- carbon incorporated interstitially at the coincidence phase boundary between Si-terminated, (111)-oriented CoSi₂ and (0001)-oriented titanium, interfacial solute density of one atom per 0.86 nm², 7:12 surface cells in coincidence at 10.9°, titanium layer strained by -2.2% and -2.2%: r²SCAN (remark: not checked against measurements; an idealized interface, with no sites tried inside the Ti; the partner has distorted; it's nearly two separate defects in one place; the fracture surfaces are metastable; the host has moments that may be an artifact; the interface was relaxed in a higher electronic state; the conductor would break within itself first) free-surface segregation energy from its most stable form, which pushes one Co off its site into an interstice, in bulk CoSi2 (negative if bound) (solute on the Ti fracture surface) -3.94 eV